Calculated properties

H_i close to the Ge(001)–GeO2 boundary, Δz = 2.5 Å into Ge from interface 2, 1 O bonded in the +1 state, 1 Ge in the -1 state by HSE06 hybrid DFT (remark: one site in one model; includes a wider rearrangement of the stack; not converged with the cell's size; its depth differs with its charge; this method missed its lab check) → Et − Ev (+1/-1), Ge 0.33 eV, depth of the (+1/-1) transition level below the Ge conduction band edge 0.34 eV, Et − Ev (+1/-1), a-GeO2 3.51 eV, (+1/-1) charge transition level below the CBM of amorphous GeO2 1.68 eV
germanium monovacancy near the interface of Al2O3 with the (001) face of germanium, 4-fold Ge-coordinated site in Ge, 3.3 Å away from interface 1, where the upper Ge(001) face meets Al2O3 by r2SCAN meta-GGA (remark: one site in one model; one charge is only metastable; not converged with the cell's size; the same calculation in HSE06 missed its lab check) → Et − Ev (-2/-3), Ge 0.53 eV, Et − Ev (-3/-4), Ge 0.78 eV
germanium monovacancy near the interface of HfO2 with the (001) face of germanium, 4-fold Ge-coordinated site in Ge, 1.8 Å away from interface 1, where the upper Ge(001) face meets HfO2 by HSE06 hybrid DFT (remark: one site in one model; one charge is only metastable; includes a wider rearrangement of the stack; not converged with the cell's size; this method missed its lab check) → Et − Ev (+1/0), Ge 2.02 eV, depth of the (+1/0) transition level below the Ge conduction band edge -1.35 eV, Et − Ev (+1/0), a-HfO2 3.88 eV, (+1/0) charge transition level below the CBM of amorphous HfO2 1.67 eV, Et − Ev (-2/-3), Ge 2.07 eV, depth of the (-2/-3) transition level below the Ge conduction band edge -1.41 eV